First-principles data

Compound; Symmetry; System; Method; Remark; Result
orthorhombic Li2PdO2; Immm, #71; O interstitial (O_i); r2SCAN with HSE06 band edges; further charges may be stable; "unpaired-electron count n_unp at a net charge of 0 0.00; unpaired-electron count n_unp at a net charge of -1 1"
beta-silver metavanadate; Cm, #8; Fe substituting for vanadium (Fe_V), site 2a at 0.42 0 0.64; r2SCAN with HSE06 band edges; further charges may be stable; "unpaired-electron count n_unp at a net charge of 0 3; unpaired-electron count n_unp at a net charge of -1 4; unpaired-electron count n_unp at a net charge of -2 5"
rhombohedral tin sesquioxide; R-3, #148; N substituting for O (NO); r2SCAN+rVV10 with HSE06 band edges; -; "unpaired-electron count n_unp at a net charge of +1 0.00; unpaired-electron count n_unp at a net charge of 0 1; unpaired-electron count n_unp at a net charge of -1 0.00"
orthorhombic Sr5CaAl2O8F2; Fmm2, #42; Ca vacancy defect (VCa); r2SCAN with HSE06 band edges; -; "unpaired-electron count n_unp at a net charge of -1 1; unpaired-electron count n_unp at a net charge of -2 0.00"